First-principles data

compound; symmetry; system; method; result
cubic VW; No. 227; neutral vanadium-on-tungsten antisite defect, 32-atom cell; hybrid DFT (HSE06); density of states within about 0.4 eV of the Fermi level 0.849 states/eV per atom
hexagonal MoPt₃Pd₃; No. 176; -; optB88-vdW; density of states within about 0.4 eV of the Fermi level 0.909 states/eV per atom
hexagonal SrCu₃Ge₂; No. 194; neutral copper vacancy (V_Cu) (7-fold site), 36-atom cell; DFT (r2SCAN); density of states within about 0.4 eV of the Fermi level 0.382 states/eV per atom
tetragonal Nb₅VNi₂; No. 115; -; DFT (r2SCAN); "density of states within about 0.4 eV of the Fermi level 1.146 states/eV per atom; shear modulus (Hill average) 84.24 GPa; Young's modulus (Hill average) 220.6 GPa; energy of mixing from V3Ni and Nb3Ni in the Pm-3n structure 29.75 meV/atom; Poisson's ratio (Hill average) 0.309; longitudinal speed of sound in a polycrystal 6.038 km/s"
TiNi2Te3; P21/m; Nb substituting for Ti, 1 in 4; hybrid DFT (HSE06); density of states within about 0.4 eV of the Fermi level 0.495 states/eV per atom
rhombohedral Mg₂Ni₃As; No. 166; zinc atom occupying a nickel lattice site (Zn_Ni), 1 in 12; DFT-LDA; density of states within about 0.4 eV of the Fermi level 0.503 states/eV per atom
hexagonal CaPd₂Ga₃; No. 191; tantalum atom occupying a calcium lattice site (Ta_Ca), 1 in 6; r2SCAN+SOC; density of states within about 0.4 eV of the Fermi level 0.377 states/eV per atom
cubic Pd₂AgZn; No. 225; -; optB88-vdW; density of states within about 0.4 eV of the Fermi level 0.235 states/eV per atom
monoclinic YVOSe₂; No. 12; -; DFT (PBEsol); "density of states within about 0.4 eV of the Fermi level 0.586 states/eV per atom; spin polarisation near the Fermi level 92.45 %; largest spin moment on one atom 1.752 μB"
orthorhombic Zr₅Ru₆Al; No. 71; -; DFT (PBEsol); density of states within about 0.4 eV of the Fermi level 0.300 states/eV per atom
trigonal HfZr₂B₆; No. 162; neutral boron vacancy (V_B), 27-atom cell; hybrid DFT (HSE06); density of states within about 0.4 eV of the Fermi level 0.156 states/eV per atom
tetragonal LaScIn; No. 129; -; DFT (PBEsol); density of states within about 0.4 eV of the Fermi level 1.308 states/eV per atom
monoclinic Hf₂FeSi₂; No. 12; -; hybrid DFT (HSE06); density of states within about 0.4 eV of the Fermi level 0.317 states/eV per atom
Sc6Zn5Sn; Cmmm; -; hybrid DFT (HSE06); density of states within about 0.4 eV of the Fermi level 0.492 states/eV per atom
FeNi3P2; C2/c; -; DFT-LDA; density of states within about 0.4 eV of the Fermi level 0.482 states/eV per atom
orthorhombic Ta₃MoSi₂; No. 42; neutral tantalum vacancy (V_Ta) (next to 3 Mo, 4 Si and 8 Ta), 36-atom cell; DFT (PBEsol); density of states within about 0.4 eV of the Fermi level 0.661 states/eV per atom
tetragonal Hf₄FeZn₃; No. 123; -; DFT (PBEsol); "density of states within about 0.4 eV of the Fermi level 0.539 states/eV per atom; spin polarisation near the Fermi level 13.83 %; largest spin moment on one atom 0.864 μB"
monoclinic Ir₃Pt; No. 12; -; DFT (r2SCAN); density of states within about 0.4 eV of the Fermi level 1.041 states/eV per atom
6R-TaS2; R3m; Fe substituting for Ta (site 1 of 2), 1 in 8; DFT-LDA; density of states within about 0.4 eV of the Fermi level 0.457 states/eV per atom
L12 MnPt₃; No. 221; aluminum atom occupying a manganese lattice site (Al_Mn), 1 in 8; hybrid DFT (HSE06); "density of states within about 0.4 eV of the Fermi level 0.508 states/eV per atom; spin polarisation near the Fermi level 8.25 %; net spin moment of the cell 35.6 μB; largest spin moment on one atom 4.351 μB"
orthorhombic Sc₄CTeS; No. 74; -; DFT (r2SCAN); density of states within about 0.4 eV of the Fermi level 0.607 states/eV per atom
orthorhombic AgPt₃AlGa; No. 26; -; MS-B86bl; density of states within about 0.4 eV of the Fermi level 0.317 states/eV per atom
trigonal ordered Sn₀.₆Ge₀.₄Se₂; No. 164; gallium atom occupying a tin lattice site (Ga_Sn) (site 2 of 2), 1 in 9; rVV10; density of states within about 0.4 eV of the Fermi level 0.413 states/eV per atom
trigonal Ti₃S₄Se₂; No. 156; neutral sulfur vacancy (V_S) (site 1 of 4), 36-atom cell; r2SCAN+D3(BJ); density of states within about 0.4 eV of the Fermi level 0.435 states/eV per atom